- In$_{5}$CP$_{2}$N$_{2}$ in C2/m: v2-sregTM near-Fermi-level density of states (DOS, window half-width ≈ 0.4 eV) 0.423 states/eV per atom
- Mn$_{5}$CuS$_{8}$ in I$\bar{4}$m2, Mn-site Al (4-fold site), 1 in 10: optB88-vdW near-Fermi-level density of states (DOS, window half-width ≈ 0.4 eV) 0.578 states/eV per atom, spin polarization around the Fermi energy -66.38 %, net spin magnetization integrated over the cell 12.01 Bohr magnetons, maximum site-projected spin moment 3.479 Bohr magnetons
- Ge$_{3}$Si$_{4}$C$_{3}$ in Cm: LAK near-Fermi-level density of states (DOS, window half-width ≈ 0.4 eV) 0.081 states/eV per atom
- BiLa$_{2}$Te in R$\bar{3}$m, Te-site P, 1 in 7: PBEsol near-Fermi-level density of states (DOS, window half-width ≈ 0.4 eV) 0.456 states/eV per atom
- TaZr$_{2}$HfSe$_{8}$ in C2/m, neutral Se monovacancy (site 1 of 4), 24-atom cell: PBEsol near-Fermi-level density of states (DOS, window half-width ≈ 0.4 eV) 0.355 states/eV per atom
- SnW2MoS8 in Pmm2, As substituting for S (next to 1 Mo and 2 W), 1 in 16: HSE06+D3(BJ) near-Fermi-level density of states (DOS, window half-width ≈ 0.4 eV) 0.213 states/eV per atom
- GaIn$_{2}$Te$_{2}$Se in I4mm, neutral Ga monovacancy, 30-atom cell: PBEsol near-Fermi-level density of states (DOS, window half-width ≈ 0.4 eV) 0.388 states/eV per atom
- SrInBi2 in P4/mmm: MS-PBEl near-Fermi-level density of states (DOS, window half-width ≈ 0.4 eV) 0.477 states/eV per atom
- SnGe$_{4}$C in I$\bar{4}$m2, Ge-site P (next to 2 Ge and 2 Sn), 1 in 20: HSE06 near-Fermi-level density of states (DOS, window half-width ≈ 0.4 eV) 0.124 states/eV per atom
- Ti2Te in I4/mmm: PBEsol near-Fermi-level density of states (DOS, window half-width ≈ 0.4 eV) 0.881 states/eV per atom
- GaAgPdPt in P4mm: LDA near-Fermi-level density of states (DOS, window half-width ≈ 0.4 eV) 0.258 states/eV per atom
- ZrHfCSb in P$\bar{3}$m1: HSE06 near-Fermi-level density of states (DOS, window half-width ≈ 0.4 eV) 0.403 states/eV per atom
- Fe$_{2}$LaKO$_{6}$ in P4/mmm, neutral K-on-La antisite defect, 40-atom cell: r²SCAN+rVV10 near-Fermi-level density of states (DOS, window half-width ≈ 0.4 eV) 0.183 states/eV per atom, spin polarization around the Fermi energy 7.66 %, maximum site-projected spin moment 3.157 Bohr magnetons
- D022 Pd$_{3}$Ta, Pd-site Cd (site 2 of 2), 1 in 27: HSE12s near-Fermi-level density of states (DOS, window half-width ≈ 0.4 eV) 0.309 states/eV per atom
- ordered Sn$_{0.5}$Ge$_{0.5}$ in Cm, neutral Sn monovacancy (next to 3 Ge and 1 Sn), 36-atom cell: r²SCAN (remark: doubtful: a label or description may not fit the structure that was computed) near-Fermi-level density of states (DOS, window half-width ≈ 0.4 eV) 0.212 states/eV per atom
- Al$_{6}$IrLa in P4/mmm, neutral Ir-on-La antisite defect, 32-atom cell: r²SCAN+SOC near-Fermi-level density of states (DOS, window half-width ≈ 0.4 eV) 0.415 states/eV per atom
- CoB in I41/amd, Ni substituting for Co, 1 in 16: PBEsol near-Fermi-level density of states (DOS, window half-width ≈ 0.4 eV) 0.666 states/eV per atom
- HfPt2Se3Te3 in Cm, Cl substituting for Te (site 3 of 3), 1 in 12: rVV10 (remark: doubtful: it relaxed to a cell whose proportions differ from the given one's by over 8%) near-Fermi-level density of states (DOS, window half-width ≈ 0.4 eV) 0.272 states/eV per atom
- AgCo$_{2}$Ir in R$\bar{3}$m: MS-B86bl near-Fermi-level density of states (DOS, window half-width ≈ 0.4 eV) 0.906 states/eV per atom, spin polarization around the Fermi energy -42.49 %, maximum site-projected spin moment 1.866 Bohr magnetons
- Cu$_{4}$AgGd in F$\bar{4}$3m, Cu-site Au, 1 in 16: optPBE-vdW near-Fermi-level density of states (DOS, window half-width ≈ 0.4 eV) 0.525 states/eV per atom, spin polarization around the Fermi energy -16.99 %, net spin magnetization integrated over the cell 28.73 Bohr magnetons, maximum site-projected spin moment 6.802 Bohr magnetons
- GaPd$_{6}$Ca$_{2}$ in C2/m: r²SCAN near-Fermi-level density of states (DOS, window half-width ≈ 0.4 eV) 0.350 states/eV per atom, Hill shear modulus 35.40 GPa, E$_{Hill}$ 95.85 GPa, Voigt-Reuss-Hill Poisson ratio ν$_{VRH}$ 0.354, polycrystalline longitudinal sound velocity 4.406 km s⁻¹, polycrystalline transverse sound velocity 2.096 km s⁻¹
- antiperovskite PdCo$_{3}$N, Pd-site In, 1 in 8: r²SCAN near-Fermi-level density of states (DOS, window half-width ≈ 0.4 eV) 0.612 states/eV per atom, spin polarization around the Fermi energy -72.28 %, net spin magnetization integrated over the cell 42.77 Bohr magnetons, maximum site-projected spin moment 1.774 Bohr magnetons
- TaNbRu5Co in P4/mmm: LDA near-Fermi-level density of states (DOS, window half-width ≈ 0.4 eV) 1.132 states/eV per atom
- Ag$_{4}$La$_{3}$Mg in P4/mmm: r²SCAN+D3(BJ)+SOC near-Fermi-level density of states (DOS, window half-width ≈ 0.4 eV) 0.843 states/eV per atom
- Ag$_{6}$La$_{2}$Ca in P6/mmm, neutral native Ag interstitial, 27-atom cell: optB88-vdW near-Fermi-level density of states (DOS, window half-width ≈ 0.4 eV) 0.654 states/eV per atom
- Al$_{9}$Pd$_{2}$Ba in P6/mmm, Pd-site Ni, 1 in 4: r²SCAN near-Fermi-level density of states (DOS, window half-width ≈ 0.4 eV) 0.326 states/eV per atom
- Nb$_{5}$Si$_{2}$P in Fmmm, Si-site Ge, 1 in 8: r²SCAN near-Fermi-level density of states (DOS, window half-width ≈ 0.4 eV) 0.489 states/eV per atom
- LaCr6S8 in R-3, Cl substituting for S (3-fold site), 1 in 16: revTPSS near-Fermi-level density of states (DOS, window half-width ≈ 0.4 eV) 0.397 states/eV per atom
- Ga$_{9}$ZrSc$_{2}$ in P4/mmm, neutral Zr-on-Sc antisite defect, 24-atom cell: r²SCAN (remark: doubtful) near-Fermi-level density of states (DOS, window half-width ≈ 0.4 eV) 0.369 states/eV per atom
- Sn$_{2}$InY$_{2}$ in P4/mbm, neutral Sn monovacancy, 30-atom cell: HSEsol near-Fermi-level density of states (DOS, window half-width ≈ 0.4 eV) 0.415 states/eV per atom
- Ru$_{3}$HfC in Pm$\bar{3}$m, neutral Ru monovacancy, 40-atom cell: PBEsol near-Fermi-level density of states (DOS, window half-width ≈ 0.4 eV) 0.363 states/eV per atom
- CuMgCa in P4/nmm, Cu-site Au, 25% Au: r²SCAN+SOC near-Fermi-level density of states (DOS, window half-width ≈ 0.4 eV) 0.519 states/eV per atom